TaZrCN (P4/mmm); SCAN; mean density of states in a window of roughly ±0.2 eV centred on EF: 0.315 states/eV per atom; mean carrier speed at the Fermi energy: 9.123 10⁵ m/s